Calculated properties

crystal; symmetry; system; theory; remark; result
hexagonal lanthanum oxide; P-3m1, #164; Co_La defect, net spin 3 μB at charge -1 and 2 μB at charge -2, in a metastable form at charge -2; HISS; "it has rearranged away from the named sites; such values missed their lab check"; vertical photoionization energy (electron release from charge -2) 2.79 eV
4H-silicon carbide; -; B_C–Mg_Si pair, on the quasi-cubic site of C and the quasi-cubic site of Si, net spin 1 μB at charge -2 and 0 μB at charge -3; HSE06; "the pair isn't bound at some charges; such energies were too low in their lab check"; "vertical photoionization energy (electron release from charge -3) 0.46 eV; vertical emission energy if radiative (hole capture at charge -3) 2.68 eV"
cubic indium oxide; -; Sn_In–V_In pair, on the In site with 6 O neighbours at a mean 2.18 Å and the In site with 6 O neighbours at a mean 2.19 Å, net spin 1 μB at charge +1 and 0 μB at charge 0; DD-r2SCAN; "one charge is never the lowest (negative U); such values missed their lab check"; vertical photoionization energy (electron release from charge 0) 2.67 eV
β-gallium oxide; -; O_i defect, net spin 1 μB at charge +1 and 0 μB at charge 0; r2SCAN; "the host also self-traps holes; such energies were too low in their lab check"; vertical photoionization energy (hole release from charge +1) 2.15 eV
ordered Hf0.5Zr0.5O2; Pc, #7; Si_Hf defect, net spin 1 μB at charge +1 and 0 μB at charge 0; HSE06; "it has rearranged away from the named sites; the host also self-traps holes; such energies were too low in their lab check"; vertical photoionization energy (hole release from charge +1) 2.64 eV
rutile (titanium dioxide); -; F_O defect, net spin 0 μB at charge +1 and 1 μB at charge 0; HISS; "depends on the cell's size; such values missed their lab check"; vertical photoionization energy (electron release from charge 0) 2.05 eV
α-quartz silica; P3221, #154; N_O–Li_i pair, net spin 1 μB at charge -1 and 0 μB at charge -2, in a metastable form at charge -2; r2SCAN; "one charge is never the lowest (negative U); the pair isn't bound at some charges; such energies were too low in their lab check"; "vertical photoionization energy (electron release from charge -2) 2.49 eV; vertical emission energy if radiative (hole capture at charge -2) 4.12 eV"
cubic yttrium oxide; Ia-3, #206; Si_Y defect, on the Y site with 6 O neighbours at a mean 2.28 Å, net spin 0 μB at charge -1 and 1 μB at charge -2, in a metastable form at charge -2; HISS; "it has rearranged away from the named sites; such values missed their lab check"; vertical photoionization energy (electron release from charge -2) 1.46 eV
beta-silicon nitride; -; O_i–O_i pair, net spin 0 μB at charge -2 and 1 μB at charge -3, in a metastable form at charge -2; HSE06; "a lower electronic state was found; one charge is never the lowest (negative U); the pair isn't bound at some charges; such energies were too low in their lab check"; "vertical photoionization energy (electron release from charge -3) 4.81 eV; vertical emission energy if radiative (hole capture at charge -3) 0.96 eV"
aluminum nitride; -; Al_i defect, net spin 0 μB at charge +1 and 1 μB at charge 0; HSE06; such energies were too low in their lab check; "vertical photoionization energy (electron release from charge 0) 1.53 eV; vertical emission energy if radiative (hole capture at charge 0) 4.06 eV"
sinoite (disilicon dinitride oxide); -; P_Si defect, net spin 0 μB at charge -1 and 1 μB at charge -2; DD-r2SCAN; "it has rearranged away from the named sites; one charge is never the lowest (negative U); such values missed their lab check"; "vertical photoionization energy (electron release from charge -2) 3.52 eV; vertical emission energy if radiative (hole capture at charge -2) 4.53 eV"
monoclinic ZrO2; P21/c; Sc on Zr's site, net spin 2 μB at charge +1 and 1 μB at charge 0, in a metastable form at charge 0; DD-r2SCAN; "the same atoms are lower as another defect; the host also self-traps holes; such values missed their lab check"; vertical photoionization energy (hole release from charge +1) 2.11 eV
monoclinic HfO2; P21/c; Al on Hf's site next to a vacancy of O, on the O site with 3 Hf neighbours at a mean 2.08 Å, net spin 1 μB at charge +2 and 0 μB at charge +1, in a metastable form at charge +1; HISS; "the host also self-traps holes; such values missed their lab check"; vertical photoionization energy (hole release from charge +2) 2.88 eV
silicon; -; Au_Si–C_i pair, net spin 0 μB at charge -1 and 1 μB at charge -2; DD-r2SCAN; "the same atoms are lower as another defect; the spin is unsure; may be a broken-symmetry spin state; such values missed their lab check"; "vertical photoionization energy (electron release from charge -2) 0.20 eV; vertical emission energy if radiative (hole capture at charge -2) 0.95 eV; vertical photoionization energy (hole release from charge -1) 1.14 eV"
α-alumina; R-3c, #167; Ga_Al–H_i pair, net spin 0 μB at charge +1 and 1 μB at charge 0, in a metastable form at charge 0; DD-r2SCAN; "one charge is never the lowest (negative U); such values missed their lab check"; "vertical photoionization energy (electron release from charge 0) 4.10 eV; vertical emission energy if radiative (hole capture at charge 0) 6.05 eV"
germanium; -; As_Ge–C_Ge pair, net spin 1 μB at charge 0 and 0 μB at charge -1; DD-r2SCAN; "the pair isn't bound at some charges; such values missed their lab check"; "vertical photoionization energy (electron release from charge -1) 0.26 eV; vertical emission energy if radiative (hole capture at charge -1) 0.44 eV; vertical photoionization energy (hole release from charge 0) 0.68 eV"
CaF2; Fm-3m; Y on Ca's site, net spin 1 μB at charge 0 and 0 μB at charge -1, in a metastable form at charge -1; HSE06; "one charge is never the lowest (negative U); one charge would lose its carrier to a band; such energies were too low in their lab check"; "vertical photoionization energy (electron release from charge -1) 1.40 eV; vertical emission energy if radiative (hole capture at charge -1) 8.04 eV"
wurtzite ZnO; P63mc; Fe on Zn's site, net spin 5 μB at charge +1 and 4 μB at charge 0; HSE06; such energies were too low in their lab check; "vertical photoionization energy (electron release from charge 0) 0.99 eV; vertical emission energy if radiative (hole capture at charge 0) 1.55 eV"
IGZO; P2/m, #10; Li_Zn–F_i pair, with its cations ordered, net spin 1 μB at charge -1 and 0 μB at charge -2; HSE06; "the pair isn't bound at some charges; such energies were too low in their lab check"; "vertical photoionization energy (electron release from charge -2) 2.55 eV; vertical emission energy if radiative (hole capture at charge -2) 0.47 eV"
rutile tin dioxide; -; C_O defect, net spin 0 μB at charge +4 and 1 μB at charge +3, in a metastable form at charge +3; HSE06; "it has rearranged away from the named sites; one charge is never the lowest (negative U); the same atoms are lower as another defect; an unsure charge correction; such energies were too low in their lab check"; "vertical photoionization energy (electron release from charge +3) 1.45 eV; vertical emission energy if radiative (hole capture at charge +3) 1.42 eV"
quartz-type germanium dioxide; -; H_i defect, net spin 0 μB at charge +1 and 1 μB at charge 0; HISS; "one charge is never the lowest (negative U); such values missed their lab check"; "vertical photoionization energy (electron release from charge 0) 3.53 eV; vertical emission energy if radiative (hole capture at charge 0) 3.39 eV"
ZrSiO4; I41/amd; P on Si's site, net spin 1 μB at charge 0 and 0 μB at charge -1, in a metastable form at charge 0; HSE06; "one charge is never the lowest (negative U); it has rearranged away from the named sites; such energies were too low in their lab check"; "vertical photoionization energy (electron release from charge -1) 4.71 eV; vertical emission energy if radiative (hole capture at charge -1) 1.75 eV"
gallium arsenide; -; Sn_Ga–V_As pair, net spin 0 μB at charge 0 and 1 μB at charge -1; r2SCAN; "the same atoms are lower as another defect; such energies were too low in their lab check"; "vertical photoionization energy (electron release from charge -1) 0.40 eV; vertical emission energy if radiative (hole capture at charge -1) 0.56 eV"